First-principles data

HgSiO₃ [R3̄c, rhombohedral]
functional: MACE-MPA-0 (machine-learned potential)
formation enthalpy: -1.51 eV/atom

Ba₂Cu₂Cr₂TeS₅ [Pm, monoclinic]
functional: HSE06
remark: doubtful: it includes the strain energy of another functional's geometry
formation enthalpy: -1.20 eV/atom

ScHf4Rh5 [P4/mmm]
functional: LDA
remark: doubtful: it includes the strain energy of another functional's geometry
formation enthalpy: -0.90 eV/atom

intermetallic Rh₆CuAl₅ [Cmmm, orthorhombic]
functional: PET-MAD-S 1.6 (machine-learned potential)
formation enthalpy: -1.01 eV/atom

MgCd₃Se₄ (magnesium cadmium selenide) [P4̄3m, cubic]
functional: r2SCAN
formation enthalpy: -0.93 eV/atom

W2Ni3IrCo2 [Pm]
functional: r2SCAN
remark: doubtful: the cells may be in different spin or electronic states, so their differences needn't come from the stated change
formation enthalpy: -0.02 eV/atom

intermetallic Mg₂RhAu [P4/mmm, tetragonal]
functional: MS-B86bl
remark: doubtful: it includes the strain energy of another functional's geometry
formation enthalpy: -0.58 eV/atom

RaGa₂Br₆ (radium gallium bromide) [R3, rhombohedral], sheet, number of layers: 1
functional: r²SCAN+D3(BJ)
formation enthalpy: -1.52 eV/atom

ZrSn₂Se₆ (zirconium tin selenide) [P3̄1m, trigonal]
functional: LDA
remark: doubtful: it includes the strain energy of another functional's geometry
formation enthalpy: -0.58 eV/atom

Y₂ScAlN₄ (yttrium scandium aluminum nitride) [C2/m, monoclinic]
functional: PBEsol
formation enthalpy: -1.64 eV/atom

ScTi3In3 [P63/m]
functional: r²SCAN+D3(BJ)-ATM
remark: doubtful: it includes the strain energy of another functional's geometry
formation enthalpy: -0.26 eV/atom

Ca6AuAg [I4/mmm]
functional: vdW-DF2
remark: doubtful: it includes the strain energy of another functional's geometry
formation enthalpy: -0.39 eV/atom